1. BaPdWO6(11-22) (P312, no. 149), top layer half a plane of O, then O, half a plane of O and BaPdW: r²SCAN outer atoms move out from slab middle (O) 0.00 Å